First-principles data

interstitial H defect in the near-interface region of an amorphous HfO2/monolayer WS2 stack, depth 0.4 Å in 1L-WS2 (from interface 2), 1 O neighbours at q = +1, 1 Hf neighbours at q = -1
functional: HSE06+D3(BJ)
remark: one site in one model; one charge is only metastable; this method missed its lab check
trap energy above the valence band of 1L WS2, +1/0 transition: 4.21 eV
thermodynamic (+1/0) charge-state transition level below the CB minimum of single-layer WS2: -2.14 eV
ε(+1/0) − E_VBM, a-HfO2: 5.56 eV
E_CBM(a-HfO2) − ε(+1/0): 0.00 eV
trap energy above the valence band of 1L WS2, +1/-1 transition: 2.79 eV
thermodynamic (+1/-1) charge-state transition level below the CB minimum of single-layer WS2: -0.72 eV